Simulation summary

Compound; Symmetry; Method; Result
Mg1 Se14 Si2 Y6; P3; r2SCAN; "ab-plane hole mass 1.7 m₀; hole effective mass along the c axis 4.0 m₀"
K2 O12 Pu3 Zn1; P-1; r2SCAN; hole mass m_h at 11 degrees from [10−1] 12 m₀
C6H14ClGdN10O7; P-1; r2SCAN+rVV10; "effective hole mass along a direction tilted 14° from the c axis 11 m₀; hole effective mass along a 23 m₀"
Br8 Cs1 Mn2 Pd1; P-1; r2SCAN+U+rVV10; "hole mass m_h at 7 degrees from [10−1] 5.1 m₀; hole mass m_h at 23 degrees from [111] 14 m₀; hole mass m_h at 24 degrees from [1−11] 23 m₀"